r2SCAN+rVV10 shifted to the HSE06 gap predicts that RbNaTl$_2$Cl$_4$ [#10] has a direct-transition absorption onset at α = 1 × 10⁴ cm⁻¹ of 4.25 eV, a calculated E$_{onset}$ − E$_g$ of 0.29 eV, a direct-transition absorption onset at α = 10 × 10⁴ cm⁻¹ of 4.95 eV, an optical absorption coefficient for vertical transitions at a wavelength of 589 nm of 0.00 per μm and a maximum theoretical PV efficiency for a 0.5-micrometer-thick absorber (direct absorption only) of 0.0 %.
r2SCAN shifted to the HSE06 gap gives CsSnF3 [Pnma] a direct-transition absorption onset at α = 1 × 10⁴ cm⁻¹ of 4.77 eV, a calculated E$_{onset}$ − E$_g$ of 0.05 eV, a direct-transition absorption onset at α = 10 × 10⁴ cm⁻¹ of 4.83 eV, an optical absorption coefficient for vertical transitions at a wavelength of 589 nm of 0.00 per μm and a maximum theoretical PV efficiency for a 0.5-micrometer-thick absorber (direct absorption only) of 0.0 %.
r2SCAN+rVV10 shifted to the HSE06 gap predicts that K$_3$GaSe$_3$ [#12] has a direct-transition absorption onset at α = 1 × 10⁴ cm⁻¹ of 3.45 eV, a calculated E$_{onset}$ − E$_g$ of 0.28 eV, a direct-transition absorption onset at α = 10 × 10⁴ cm⁻¹ of 3.90 eV, an optical absorption coefficient for vertical transitions at a wavelength of 589 nm of 0.00 per μm and a maximum theoretical PV efficiency for a 0.5-micrometer-thick absorber (direct absorption only) of 1.4 %.
r2SCAN+U+rVV10 shifted to the HSE06 gap gives RbCaMnCl$_5$ [#15] a direct-transition absorption onset at α = 1 × 10⁴ cm⁻¹ of 5.89 eV, a calculated E$_{onset}$ − E$_g$ of 0.22 eV, a direct-transition absorption onset at α = 10 × 10⁴ cm⁻¹ of 6.75 eV, an optical absorption coefficient for vertical transitions at a wavelength of 589 nm of 0.00 per μm and a maximum theoretical PV efficiency for a 0.5-micrometer-thick absorber (direct absorption only) of 0.0 %.
r2SCAN+U shifted to the HSE06 gap gives PbCd2Ni6Te3O18 [P63/m] a direct-transition absorption onset at α = 1 × 10⁴ cm⁻¹ of 3.86 eV, a calculated E$_{onset}$ − E$_g$ of 0.34 eV, a direct-transition absorption onset at α = 10 × 10⁴ cm⁻¹ of 4.55 eV, an optical absorption coefficient for vertical transitions at a wavelength of 589 nm of 0.00 per μm and a maximum theoretical PV efficiency for a 0.5-micrometer-thick absorber (direct absorption only) of 0.3 %.
r2SCAN shifted to the HSE06 gap predicts that K$_4$UO$_2$(PO$_4$)$_2$ [#137] has a direct-transition absorption onset at α = 1 × 10⁴ cm⁻¹ of 4.36 eV, a calculated E$_{onset}$ − E$_g$ of 0.22 eV, a direct-transition absorption onset at α = 10 × 10⁴ cm⁻¹ of 4.74 eV, an optical absorption coefficient for vertical transitions at a wavelength of 589 nm of 0.00 per μm and a maximum theoretical PV efficiency for a 0.5-micrometer-thick absorber (direct absorption only) of 0.0 %.
r2SCAN shifted to the HSE06 gap predicts that BaLaScO$_4$ [#107] has a direct-transition absorption onset at α = 1 × 10⁴ cm⁻¹ of 4.96 eV, a calculated E$_{onset}$ − E$_g$ of 0.54 eV, a direct-transition absorption onset at α = 10 × 10⁴ cm⁻¹ of 5.85 eV, an optical absorption coefficient for vertical transitions at a wavelength of 589 nm of 0.00 per μm and a maximum theoretical PV efficiency for a 0.5-micrometer-thick absorber (direct absorption only) of 0.0 %.
r2SCAN shifted to the HSE06 gap gives BaMg$_2$(PO$_4$)$_2$ [#148] a direct-transition absorption onset at α = 1 × 10⁴ cm⁻¹ of 8.54 eV, a calculated E$_{onset}$ − E$_g$ of 1.07 eV, a direct-transition absorption onset at α = 10 × 10⁴ cm⁻¹ of 8.74 eV, an optical absorption coefficient for vertical transitions at a wavelength of 589 nm of 0.00 per μm and a maximum theoretical PV efficiency for a 0.5-micrometer-thick absorber (direct absorption only) of 0.0 %.
r2SCAN shifted to the HSE06 gap gives LiMg$_4$Os$_2$H$_{13}$ [#194] a direct-transition absorption onset at α = 1 × 10⁴ cm⁻¹ of 4.87 eV, a calculated E$_{onset}$ − E$_g$ of 0.28 eV, a direct-transition absorption onset at α = 10 × 10⁴ cm⁻¹ of 5.46 eV, an optical absorption coefficient for vertical transitions at a wavelength of 589 nm of 0.00 per μm and a maximum theoretical PV efficiency for a 0.5-micrometer-thick absorber (direct absorption only) of 0.0 %.
r2SCAN shifted to the HSE06 gap gives AgBeF$_3$ [#15] a direct-transition absorption onset at α = 1 × 10⁴ cm⁻¹ of 4.91 eV, a calculated E$_{onset}$ − E$_g$ of 0.67 eV, a direct-transition absorption onset at α = 10 × 10⁴ cm⁻¹ of 7.46 eV, an optical absorption coefficient for vertical transitions at a wavelength of 589 nm of 0.00 per μm and a maximum theoretical PV efficiency for a 0.5-micrometer-thick absorber (direct absorption only) of 0.0 %.
r2SCAN shifted to the HSE06 gap gives CsH$_3$P$_2$O$_7$·H$_2$O [#2] a direct-transition absorption onset at α = 1 × 10⁴ cm⁻¹ of 8.20 eV, a calculated E$_{onset}$ − E$_g$ of 0.56 eV, a direct-transition absorption onset at α = 10 × 10⁴ cm⁻¹ of 9.47 eV, an optical absorption coefficient for vertical transitions at a wavelength of 589 nm of 0.00 per μm and a maximum theoretical PV efficiency for a 0.5-micrometer-thick absorber (direct absorption only) of 0.0 %.
r2SCAN+rVV10 shifted to the HSE06 gap gives C$_8$H$_8$K$_2$O$_8$Zn [#15] a direct-transition absorption onset at α = 1 × 10⁴ cm⁻¹ of 6.85 eV, a calculated E$_{onset}$ − E$_g$ of 0.31 eV, a direct-transition absorption onset at α = 10 × 10⁴ cm⁻¹ of 7.29 eV, an optical absorption coefficient for vertical transitions at a wavelength of 589 nm of 0.00 per μm and a maximum theoretical PV efficiency for a 0.5-micrometer-thick absorber (direct absorption only) of 0.0 %.